First-principles data

The removal of one surface atom as SiF2(g) on Si(111):Cl (one Cl per top Si atom) after 2.6 nm⁻² of the Cl is displaced by F (surface unit cell of 1.15 nm²) was studied in HSE06//r2SCAN+rVV10 (remark: not checked against measurements; an upper bound), where its ΔE_rem (minimum over sites found, any ligands supplied by the surface) equals 5.40 eV.
Within r²SCAN, an O atom (bonded to 2 Ga and 1 Zn; 3.68 Å from the defect) at an O vacancy (charge +2; the missing O was bonded to 1 Ga and 2 Zn; nearest metals Zn at 1.9 Å, Ga at 2.1 Å, Zn at 2.6 Å, Zn at 2.8 Å and Zn at 3.3 Å) in amorphous InGaZnO4 (remark: such values missed their lab check; a learned potential made the glass) is found to have a ¹⁷O QCC (C_Q) of 3.39 MHz and a quadrupolar asymmetry parameter η_Q of 0.61.
Within RPBE ΔSCF on r2SCAN+rVV10 geometries, a Si atom (bonded to 3 H and N; Si-N 1.78 Å) of intact adsorbed trisilylamine on Ru(0001), with a quarter layer of O in hcp hollows (2×2) (coverage 0.99 per nm²) (remark: not checked against measurements; at best metastable, as a reacted form is lower) is found to have a ΔBE(Si 2p3/2) vs. Si bonded to 3 H and N in SiH3(NSi2H6)(g) (adsorbate-free surface work function added) of -0.98 eV.
An O atom (bonded to H and S) of intact adsorbed MeSO3H on Mo(110) (clean surface) (θ = 0.89 nm⁻²) was studied in r2SCAN+rVV10 (remark: at best metastable, as a reacted form is lower), where its O–H bond length equals 1.04 Å, its O–S bond length equals 1.55 Å and its vertical distance above the highest heavy atom of the adsorbate-free surface equals 3.1 Å.